Crystal	Space group	System	Theory	Remark	Surface energy σ [J/m²]
monoclinic CaBiO$_{2}$Cl(010)	P2$_{1}$/m	8.2 Å film	vdW-DF3-opt1	doubtful: it includes the strain energy of another functional's geometry	0.67
tetragonal Sr$_{2}$CaBN$_{3}$(110)	P4/mmm	10.4 Å film	r2SCAN+SOC	doubtful: it includes the strain energy of another functional's geometry	0.55